{"compound": "AgICl5", "space_group": "P-1", "method": "r2SCAN+rVV10", "field gradient Vzz (I) [×10²¹ V/m²]": -172, "field gradient's asymmetry (I)": 0.01, "quadrupole coupling size (I) [MHz]": 2859, "highest NQR line (I) [MHz]": 858}